Calculated properties

- monoclinic NbWMo₂Te₈ (No. 6), As incorporated on the Te sublattice (As_Te) (site 7 of 8), 1 in 32: HSE06+D3(BJ) (remark: doubtful: it includes the strain energy of another functional's geometry) substitution energy 0.68 eV
- tetragonal PrRh₂Si₂ (100) surface (No. 139), 4.0 Å film: PBEsol+DMFT largest lasting moment of a d shell in the paramagnet 0.065 μB, largest instantaneous moment of a d shell 1.140 μB, mass enhancement of the quasiparticles 1.037
- rhombohedral ordered Sr₀.₂₅Ca₁.₇₅NH (No. 160): DFT-HSE06 energy of formation -0.78 eV/atom
- Sr4Zn (I4/mmm), neutral Sr vacancy (13-fold site), 25-atom cell: DFT-HSE06 density of states within about 0.4 eV of the Fermi level 0.973 states/eV per atom